Calculated properties

- reaction of In(CH3)3 with Si2H6 to form In(SiH3)(CH3)2 and SiH3CH3 in the gas phase: ωB97X-D3(BJ) molar reaction entropy ΔrS at T = 298 K and p = 1 bar 0.6 J/(mol K), ZPE contribution to the enthalpy of reaction 3.5 kJ mol⁻¹
- gas-phase abstraction from RuCl4 by SiH3 to form RuCl3 and SiH3Cl: ωB97X-D3(BJ) (remark: a ground state's spin is unsure) molar reaction entropy ΔrS at T = 298 K and p = 1 bar 24.7 J/(mol K), ZPE contribution to the enthalpy of reaction 9.1 kJ mol⁻¹
- gas-phase ligand-exchange reaction WF6 + AlH3 → WHF5 + AlH2F: ωB97X-D3(BJ) molar reaction entropy ΔrS at T = 298 K and p = 1 bar 50.5 J/(mol K), ZPE contribution to the enthalpy of reaction 5.2 kJ mol⁻¹
- the gas-phase silylation WBr5 + SiH4 → W(SiH3)Br4 + HBr: ωB97X-D3(BJ) molar reaction entropy ΔrS at T = 298 K and p = 1 bar 13.0 J/(mol K), ZPE contribution to the enthalpy of reaction -1.7 kJ mol⁻¹